Calculated properties

At the ωB97X-D3(BJ) level, the transition state of the gas-phase insertion TiCpCl3 + SiF2 → Ti(SiClF2)CpCl2 (singlet path) shows a d(Ti–Cl) of the breaking bond of 2.30 Å, a MBO of the breaking Ti–Cl bond of 0.89, a r_Ti–Si (forming bond) of 3.22 Å, a Mayer bond index for the forming Ti-Si bond of 0.23, a r_Si–Cl (forming bond) of 2.63 Å and a Mayer bond index for the forming Si-Cl bond of 0.32.